Computed values

ordered Hg0.4Zn0.6S0.4Te0.6 in R3m (under biaxial strain of +0.5% in the (10-10) plane) was studied in Stillinger-Weber (force field), where its lowest ω_opt(Γ) (< 0 if imaginary) equals 29.50 cm^-1.
MoTaW4 in Pm was studied in r²SCAN, where its ρ equals 17.36 g cm⁻³, its average nearest-neighbor distance equals 2.734 Å and its mean Ta–neighbor distance (8 nearest neighbors) equals 2.771 Å.
ordered Ba0.25Sr0.5Ca0.25Se in Cmmm (under biaxial strain of -1.5% in the (010) plane) was studied in r²SCAN, where its lowest ω_opt(Γ) (< 0 if imaginary) equals 64.94 cm^-1, its average high-frequency dielectric constant equals 4.902 and its direction-averaged n(0) equals 2.214.
Within LDA+U, KNa2O4V in I-42m is found to have a CBM effective mass of 2.00 m0.
PdRhTi4 in P4/mmm was studied in GGA-PBEsol, where its C33 equals 203.8 GPa, its C44 equals 96.38 GPa, its directionally averaged bare plasma frequency equals 3.816 eV, its Drude plasma frequency for light polarized in the basal plane equals 4.203 eV, its c-axis unscreened plasma energy equals 2.892 eV and its direction-averaged ρλ equals 12.90 10⁻¹⁶ Ω m².
ordered GaTe0.25S0.75 in P3m1 (under biaxial strain of -2.25% in the (0001) plane) was studied in ωB97X, where its calculated minimum direct band gap equals 5.206 eV.
Within r²SCAN, CoPt7 in Fm-3m is found to have a cell volume per atom of 15 Å³/atom.
Within r²SCAN, ordered Ga0.25Al0.75N in Pmn21 is found to have a lattice parameter a of 6.248 Å, a lattice parameter b of 5.410 Å, a unit-cell parameter c of 5.039 Å, a ρ of 4.030 g cm⁻³, an average nearest-neighbor distance of 1.894 Å and a mean Al–neighbor distance (4 nearest neighbors) of 1.890 Å.
Zr3AlC in Pm-3m (on the lattice of Ti3AlC) was studied in r²SCAN, where its DOS near EF (about ±0.2 eV) equals 0.299 states/eV per atom.
perovskite potassium tantalum oxide (+1.5% strain applied along the [110] axis) was studied in HSE06, where its calculated VBM–CBM gap equals 3.4 eV. When KTaO3 (Pm-3m) is measured, the band gap is 3.5 eV (n-type).
AlIn2NP2 in Cm was studied in PET-OMat-S (machine-learned potential), where its θD from elastic constants equals 366.1 K.
TaTiCrRu in P4mm was studied in r²SCAN, where its DOS near EF (about ±0.2 eV) equals 0.502 states/eV per atom, its Fermi velocity averaged over the Fermi surface equals 4.552 10⁵ m/s, its spin polarization near EF equals -54.81 % and its max. atomic spin moment ms equals 1.293 μB.
ordered Sn0.5Ge0.3Si0.2 in R3m was studied in LDA, where its DOS near EF (about ±0.2 eV) equals 0.128 states/eV per atom.
Within HSE06, ordered CuIn0.5Al0.5SSe in P1 is found to have a cell volume per atom of 22 Å³/atom.
Mg4NbO5 in I4/m was studied in HSE06 (remark: without LO-TO splitting), where its highest phonon wavenumber at q = 0 (without LO–TO splitting) equals 545 cm^-1.
ClKLi2Se in I4mm was studied in GGA-PBEsol, where its CBM effective mass equals 0.40 m0.
SnAu2InSb2 in P-4m2 was studied in HSE06 (remark: doubtful), where its DOS near EF (about ±0.2 eV) equals 0.406 states/eV per atom.
Within r²SCAN+D3(BJ), Mo2S4Te2W in Cm is found to have a lowest ω_opt(Γ) (< 0 if imaginary) of 90.60 cm^-1, an average high-frequency dielectric constant of 13.04 and a direction-averaged n(0) of 3.612.
O4Sc4Zr in I4/m was studied in WC, where its DOS near EF (about ±0.2 eV) equals 0.457 states/eV per atom.
Within GGA-PBEsol, Cu2MgSeSiTe3 in Cm is found to have a hole effective mass mh* harmonically averaged over directions of 0.245 m0, a G_VRH of 21.53 GPa, an isotropic Young's modulus in the Voigt–Reuss–Hill (VRH) scheme of 57.35 GPa, a Poisson's ratio (Hill) of 0.332 and a longitudinal acoustic velocity (polycrystalline average) of 4.063 km s⁻¹.
MnOZr3 in Pm-3m (-1% strain applied along the [110] axis) was studied in PBEsol+U, where its net magnetization equals 0.7 μB/atom.
GaO3Sc in R32 was studied in LDA (VWN) (remark: doubtful), where its hole effective mass mh* harmonically averaged over directions equals 1.391 m0.
Au3BaSi in I4mm was studied in r²SCAN+SOC, where its formation energy per atom equals -0.6 eV per atom.
CuNiSb2 in P-3m1 (under biaxial strain of -2% in the (11-20) plane) was studied in HSE06 (remark: without LO-TO splitting), where its highest phonon wavenumber at q = 0 (without LO–TO splitting) equals 247 cm^-1.